Simulation summary

Formula  Symmetry  Method  Electron DOS mass mde [m0]  Effective density of states in the conduction band at room temperature [per cm³]  ΔE to next CB [eV]  mh* [m0]  Hole DOS mass mdh [m0]  Effective density of states at the valence band edge at room temperature [per cm³]
K2NaScF6  No. 87  r2SCAN  26  3.4e+21  0.00  7.2  19  2.1e+21